Calculated properties

At the WC level, a two-dimensional structure of BiVBr₆ (+1% uniaxial strain along a shortest lattice vector) shows an electron affinity of 5.72 eV.